Calculated properties

compound & space group & case & experiment & theory & remark & result \\
\hline
Pb2FeBiO6 & C2/m & (010) slab, 8.5 Å thin film & - & DFT-r2SCAN & not the ground state & average distance from each atom to its closest neighbor 2.035 Å; z_max − z_min of the slab's atomic positions 8.034 Å; minimum atomic pair distance r_min 1.686 Å \\
NbMoCr2N2 & P4mm & neutral Nb antisite on the Cr site (Nb_Cr) (site 2 of 2), 24-atom simulation cell, with respect to the elemental phases & - & DFT-r2SCAN & - & formation enthalpy 0.0 eV \\
BaEuH2Cl2 & Imma & - & - & DFT-r2SCAN & - & mean atomic volume 21 Å^3/atom \\
In4AsSb3 & C2/m & (010) slab, 8.3 Å thin film & - & DFT-PBEsol & - & work function 4.6 eV \\
HgZn2S3 & Cmc21 & (110) slab, 7.6 Å thin film & - & DFT-HSE06 & - & average distance from each atom to its closest neighbor 2.311 Å; z_max − z_min of the slab's atomic positions 7.017 Å; minimum atomic pair distance r_min 2.237 Å \\
AgNCO & P21/m & Ge substituting for C, 12.5% Ge & - & PBE0 & doubtful: the cells may differ in a second way, such as a distortion that only some of them made, so their differences needn't come from the stated change & computed largest Eg near the Fermi energy 3.954 eV; computed energy gap between occupied and unoccupied states 3.954 eV \\
Mg3N2 (magnesium nitride) & Ia-3 & substitutional In impurity at the Mg site (In_Mg), 1 out of 24 & undoped Mg3N2 (anti-bixbyite, Ia-3): band gap = 2.8 eV & DFT-HSE06 & - & computed largest Eg near the Fermi energy 2.241 eV; computed energy gap between occupied and unoccupied states 0.000 eV \\
Ta3RhCo8 & P2/m & substitutional Sc impurity at the Ta site (Sc_Ta) (next to 12 Co), 1 out of 6 & - & optPBE-vdW & doubtful: it includes the strain energy of another functional's geometry & substitutional energy 0.5 eV \\